{"formula": "HfVGe", "sg": "P4/nmm", "case": "(100) surface, 3.7 Å film", "xc": "PBEsol+DMFT", "largest screened d-shell local moment in the paramagnetic phase [μ_B]": 0.705, "maximum instantaneous local moment of a d shell [μ_B]": 2.069, "quasiparticle mass renormalisation": 1.356}